r2SCAN+rVV10 predicts that a neutral Se atom on Ge's site in clean Ge(001)-2x1 with its in-plane lattice constant changed by −3.0% (A = 1.20 nm² per surface cell) (remark: includes a rearrangement of the surface) has a mean Se–host bond length at a layer-4 site under a dimer row of 2.59 Å.